First-principles data

compound; functional; remark; result
cubic AlAs (110) on tetragonal ZnSnAs2 (110); r²SCAN+rVV10; -; "work per unit area to separate the interface into two free surfaces 1.73 J m⁻²; minimum atom–atom distance between film and substrate 2.45 Å; interfacial dipole -0.01 eV"
cubic TaN (100) on hexagonal Zr2N2S (0001); r²SCAN+rVV10; this method failed a lab check: work of separation; work per unit area to separate the interface into two free surfaces 2.36 J m⁻²
Dy0.7Zr0.3O1.41N0.16 on an InSb substrate; r2SCAN meta-GGA; "a learned potential made the glass; this method failed its lab check"; "density of the insulating layer 7.318 g/cm^3; gate dielectric optical permittivity ε_opt 4.230"
Ga0.8La0.2O1.5 on a 4H-SiC substrate; r2SCAN meta-GGA; a learned potential made the glass; "density of the insulating layer 5.166 g/cm^3; gate dielectric optical permittivity ε_opt 3.494"
orthorhombic Sr2PdO3 (001) on hexagonal MoTe2 (0001); r²SCAN+rVV10; -; "work per unit area to separate the interface into two free surfaces 0.42 J m⁻²; minimum atom–atom distance between film and substrate 3.32 Å; interfacial dipole -1.00 eV"
cubic ScPt3 (100) on orthorhombic Pt3Ge2 (001); r²SCAN+rVV10; -; "work per unit area to separate the interface into two free surfaces 3.26 J m⁻²; minimum atom–atom distance between film and substrate 2.35 Å; Φ(ScPt3) − Φ(Pt3Ge2) -0.29 eV"
R-3c Al2O3(0001) on Pm-3m NiAl(111), which rearranged; r²SCAN+rVV10; "an idealized interface; this method failed its lab check"; "inverse interface capacitance (electronic and ionic response) -2.5 m²/F; relaxed-ion EOT penalty -0.9 Å"
tetragonal HfO2 (100) on hexagonal CrSi2 (10-10); r²SCAN+rVV10; -; minimum atom–atom distance between film and substrate 1.76 Å
Ag(001) on GeO2(110) (rutile structure); r²SCAN+rVV10 with HSE06 band edges; -; Schottky barrier Φn 0.45 eV
Os on a Ga2AsSb (001) substrate; r2SCAN meta-GGA; -; interface energy E_int 1.68 J m⁻²
crystalline W3TaN4 gate electrode on ZrO2, interfacial oxygen 7 nm⁻²; r²SCAN with HSE06 band edges; "a learned potential made the glass; doubtful"; Schottky barrier Φp 2.974 eV
In0.25Ga0.75As0.625P0.375/Al0.5625Ga0.4375As0.5625P0.4375 heterojunction (substrate: GaAs(001)); HSE06 with spin–orbit coupling; -; "conduction-band offset (Al0.5625Ga0.4375As0.5625P0.4375 minus In0.25Ga0.75As0.625P0.375) 0.145 eV; valence-band offset (In0.25Ga0.75As0.625P0.375 minus Al0.5625Ga0.4375As0.5625P0.4375) 0.344 eV; computed energy gap of In0.25Ga0.75As0.625P0.375 1.380 eV; computed energy gap of Al0.5625Ga0.4375As0.5625P0.4375 1.868 eV"